VSnSe$_4$ (P$\bar{3}$m1), (0001) in-plane biaxial strain of -3.6% | DFT (LDA) (remark: doubtful: the average over energy may be far from the value at the Fermi level itself, and can even change the other way) | average DOS within approximately ±0.2 eV of the Fermi level: 0.441 states/eV per atom
Ti$_3$CN$_2$ (P$\bar{3}$m1) | DFT (PBEsol) | average DOS within approximately ±0.2 eV of the Fermi level: 0.375 states/eV per atom
ordered Ni$_2$Si$_{0.5}$Ge$_{0.5}$ (P$\bar{6}$m2) | DFT (PBEsol) | average DOS within approximately ±0.2 eV of the Fermi level: 0.577 states/eV per atom
TaVS$_5$ (I4mm), P = 2 GPa | DFT (PBEsol) | average DOS within approximately ±0.2 eV of the Fermi level: 0.545 states/eV per atom
ordered Sn$_{0.125}$Ge$_{0.875}$ (Amm2) | LAK | average DOS within approximately ±0.2 eV of the Fermi level: 0.008 states/eV per atom
Ta$_2$NbCN$_2$ (Amm2) | LAK | average DOS within approximately ±0.2 eV of the Fermi level: 0.213 states/eV per atom
SnSiNSb (P3m1), P = 4 GPa | rev-vdW-DF2 | average DOS within approximately ±0.2 eV of the Fermi level: 0.173 states/eV per atom | average Fermi velocity: 5.397 10⁵ m/s
Na$_2$MnCoAs$_2$ (P$\bar{4}$m2), (110) in-plane biaxial strain of -0.8% | DFT (PBEsol) (remark: doubtful) | average DOS within approximately ±0.2 eV of the Fermi level: 0.664 states/eV per atom | spin polarization near E$_F$: -9.06 % | maximum atom-resolved spin moment: 2.287 μB | energy relative to the unstrained structure: 0.821 meV atom⁻¹ | ⟨σ$_∥$⟩ (tension positive): -0.881 GPa